Crystal  Symmetry  Case  Method  Remark  Bulk modulus [GPa]
InGaS3  P6_3/mmc  -  MACE-MPA-0 (machine-learned potential)  -  79
GaBP2  P-4m2  -  GGA-PBEsol  -  118
ordered In0.2Al0.8P0.2Sb0.8  I-4  P = 1 GPa  r²SCAN  -  63
TlYbBr3  Pm-3m  -  HSE06  -  24
ordered Ga0.25Sc0.25Al0.5N  I-4m2  -  MACE-MPA-0 (machine-learned potential)  -  213
MgCu2I4  I-42m  -  MACE-MPA-0+D3(BJ) (machine-learned potential)  -  22
Pt5Sn2  P4/mmm  -  GGA-PBEsol  -  199
Ca2Al2Se5  P-3m1  -  HSE06+D3  -  30
In3Al2N2As3  Imm2  -  PET-MAD-S 1.6+D3(BJ) (machine-learned potential)  -  90
Ta3Ru4Ti  I4/mmm  -  PET-OMat-S (machine-learned potential)  -  237
CaMg5As4  P-3m1  -  PET-MAD-S 1.6 (machine-learned potential)  -  54
Al3BAs4  Cm  -  GGA-PBEsol  -  81
tetragonal perovskite BaZrS3  -  -  PET-MAD-S 1.6 (machine-learned potential)  -  76
ordered Ge0.125Si0.875  P-4m2  -  GFN1-xTB (tight binding)  -  83
CdZn2Se3  P3m1  -  Stillinger-Weber (force field)  -  62
ordered Sn0.625Si0.375  P-4m2  -  r²SCAN  -  57
MnWB  P4/mbm  -  r²SCAN  doubtful  248
Ba3Y2MoO9  P-3m1  -  PET-OMat-S (machine-learned potential)  -  115
Ta2MnPd9  P4/mmm  -  r²SCAN  -  198
Pb4CaO5  I4/m  -  MACE-MPA-0 (machine-learned potential)  -  49
K2PbI4  Imma  -  PET-OMat-S (machine-learned potential)  -  13
Be2Si2P3Bi  C2  -  PET-OMAD-S (machine-learned potential)  -  81
Hf6MoCu  Pmmm  -  MACE-MPA-0 (machine-learned potential)  -  120
Mn3Al2Sn  Cmmm  -  PET-OMat-S (machine-learned potential)  -  106